1. gas-phase dissociative electron attachment e⁻ + Cu(acac)(NMe3) → Cu(NMe3)⁻ (as loosely held pieces) + acac, acac: acetylacetonato: PBE0-D3(BJ)//ωB97X-D3(BJ) (remark: not checked against measurements) thermochemical threshold at 0 K 3.25 eV
2. (2×1)-reconstructed Ge(100) carrying one H on every dimer atom, etch step (*Ge)GeBr3 + Br(g) → *Ge• + GeBr4(g) (Br• breaking the last Ge-Ge back bond; once the site has reacted with 2 HBr), simulation cell with a 1.28 nm² cross-section parallel to the surface: RPBE//r²SCAN+rVV10 (remark: r2SCAN+rVV10 missed its lab check on barriers; a barrierless path may exist; its electronic state is in doubt; semilocal DFT tends to lower or remove radicals' barriers) Ea from the initial state of the path 0.14 eV, reverse reaction barrier with the products still adsorbed 1.50 eV
3. free-standing (010) nanosheet of β-Ga2O3 (C2/m) containing 10 layers of cations, indices referred to a 12.2 × 3.0 × 5.8 Å cell, in-plane lattice parameters optimized, as-cut areas used, clean surfaces: r²SCAN+rVV10 (remark: not checked against measurements) surface formation energy (mean of both faces) 1.74 J m-2, ΔE vs. bulk β (C2/m) 375.1 meV per cation, absolute value of the vacuum-level discontinuity across the film 0.00 eV
4. a-Ga-Zn-O (cation ratio Ga:Zn = 5:1), Ga atom (neighbours O at 1.88, 1.92, 2.00, 2.01 and 2.03 Å; nearest metal Ga at 2.85 Å; 4.36 Å from the defect) at an O vacancy with two H 2.3 and 2.4 Å away (charge +1; as H2; the missing O was bonded to 3 Ga; the metals nearest to the vacant site are Ga at 1.7 Å, Ga at 2.6 Å, Ga at 2.8 Å, Ga at 2.9 Å and Ga at 3.4 Å): DFT-r2SCAN (remark: not checked against measurements; a learned potential made the glass; this method's Ga and In couplings were 30 to 70% too small in two measured radicals; the isotropic part lacks core polarization; this form is never the stable one in HSE06) Fermi contact term of the ⁶⁹Ga nucleus 81.8 MHz, ⁶⁹Ga principal hyperfine coupling (smallest in magnitude) 79.3 MHz, ⁶⁹Ga hyperfine tensor eigenvalue of second-largest magnitude 79.4 MHz, largest-magnitude ⁶⁹Ga A-tensor principal component 86.7 MHz
5. (10-10)-oriented β-Si3N4 with 4.5 NH2 and 4.5 NH surface species per nm², band of the bend of NH bonded to two Si (one mode per cell) at the reacting site after the step N-H* + SiMe3(NMe2) → N-SiMe3* + HNMe2, cell covering 1.3 square nanometres: DFT-PBEsol (remark: not checked against measurements; the product may have lower forms; rough, from few k-points) integrated IR absorption intensity per cell, summed over both in-plane polarisations 44 km/mol
6. monoclinic HfO2(010) sandwiched between TiN(001) electrodes with an excess of 7.5 O atoms/nm², Ti atom (bonded to 6 N at 1.96 to 2.34 Å; bonded to the added N; 0.3 Å into the electrode from the electrode's outer plane) at N on O's site (1.5 Å into the monoclinic HfO2(010) from the electrode's outer plane) in a stack: PBEsol ΔSCF on r²SCAN geometries (remark: atoms' shifts narrowly missed their lab check; one small model of the interface; includes a wider rearrangement of the stack) Ti 2p3/2 XPS peak position in binding energy (EF = 0, calibrated to one measured peak) 455.53 eV, ΔBE of Ti 2p (reference: mean line inside the electrode, defect absent) -0.04 eV, titanium 2p chemical shift excluding final-state screening, referred to the average photoemission line inside the electrode when the defect is not present -0.44 eV, core-hole relaxation part of the Ti 2p chemical shift with respect to the average line inside the electrode in the pristine structure 0.40 eV
7. amorphous indium tin zinc oxide (In:Sn:Zn = 1:1:1 in atomic ratio) with interstitial hydrogen, N = 150 atoms, sample 2, EF − E_CBM = 0, with respect to ½H2: DFT-r2SCAN (remark: a learned potential made the glass; the activation energy is too high, to judge by measurements on In-Ga-Zn oxides) E_f + Em (lowest formation energy, long-range migration barrier), q = +1 -0.30 eV
8. AlN (aluminium nitride), point defect Ir_{Al}, charge +1, spin 1/2, about C1 symmetry, nucleus: Al with 4 N at 1.87 to 1.92 Å, 3.17 Å from the atom with the most spin: PBEsol on HSE06 geometries ²⁷Al CQ 3.58 MHz, Voronoi atomic spin population ρ 0.010 electrons
9. α-cristobalite SiO2(101) with 4.9 Si-CH3 per nm², etch step (*O)3Si(CH3) + HCl(g) → (*O)2SiCl(CH3) + *OH (HCl breaking the Si-O back bond), 1.63 nm² cell: RPBE//r²SCAN+rVV10 (remark: not checked against measurements) pre-reaction adsorption energy (negative = favorable) 0.03 eV, energy of reaction (infinitely separated reactants to product) 1.24 eV, reaction energy at the most favourable site found (product relative to separated reactants) 0.63 eV
10. bare GaN(10-10), surface Ga atom (bonded to 3 N, and to As of the adsorbate; 0.1 Å below the adsorbate-free surface's top heavy atom) beside intact adsorbed AsH3, coverage 1.01 per nm²: r²SCAN ΔSCF on r²SCAN+rVV10 geometries (remark: its lab check passed, but had no case like this) Ga 2p3/2 CLS relative to the substrate component 0.41 eV, Ga 2p3/2 CLS in the initial-state approximation, relative to the substrate peak 0.43 eV, relaxation contribution to the Ga 2p3/2 chemical shift with respect to the substrate peak -0.02 eV
11. amorphous 2:3:1 indium-gallium-zinc oxide, O atom (bonded to 2 In and 2 Ga; 3.84 Å from the defect) at interstitial H (charge -1; as a hydroxyl; nearest metals In at 2.6 Å, Ga at 2.8 Å, In at 2.9 Å, Ga at 3.0 Å and In at 3.1 Å): DFT-r2SCAN (remark: not checked against measurements; a learned potential made the glass; metals trap two of the electrons, and in HSE06 such forms are almost never as stable as charge +1; includes a lasting rearrangement of the glass; without the cell's charged background, about 0.2 eV higher per unit of positive charge; with the core hole its sign may differ) initial-state O 1s core-level binding energy shift relative to the O average in the defect-free film 0.42 eV, O 1s BE shift (initial state only, same atom, defective minus pristine) 0.17 eV
12. interstitial Ir in amorphous Si2N2O, in charge state 0, mean value across supercells: DD-PBE0 on r²SCAN geometries (remark: not checked against measurements; a learned potential made the glass; the guest binds to a flaw of the glass in some cells) ΔE‡ for 10 Å migration from the lowest-energy site 3.62 eV
13. (001)-oriented CuCl2 surface, reaction Cu* + 2 Cl* + CH3COOH(g) → Cu vacancy + CuCl(CH3COO)(g) + HCl(g) at a top Cu atom (originally bonded to 4 Cl), simulation cell with a 1.67 nm² cross-section parallel to the surface: RPBE//r²SCAN+rVV10 (remark: r2SCAN+rVV10 missed its lab check on which materials etch; a lower magnetic state may exist; its electronic state is in doubt) overall reaction energy per atom removed 1.43 eV
14. RhAl (rhodium aluminide) in Pm-3m, no. 221, vacancy-assisted W migration, substitutional on the Rh site, paired with V_Rh: optB86b-vdW on r²SCAN geometries (remark: not checked against measurements) impurity–vacancy binding energy (positive if attractive) -0.03 eV
15. Hf (hafnium metal) in P63/mmc, no. 194, point defect C_{i}, p(CH4) = p(H2) = 1 bar, assuming no compound formation: r²SCAN+rVV10 on rescaled r²SCAN geometries (remark: the same calculation in r2SCAN missed its lab check on heats of solution; beyond the dilute limit, so only a formal value) log10 of the carbon solubility (atoms per host atom) at 100 °C 23.1, log10 of the carbon solubility (atoms per host atom) at 400 °C 15.1, log10 of the carbon solubility (atoms per host atom) at 800 °C 11.7
16. the reaction SiH4* + I* → SiH3* + HI* on Si-terminated HfSi(210) (axes b < c < a): RPBE//rev-vdW-DF2 (remark: not checked against measurements) ΔrE for separately adsorbed species 1.32 eV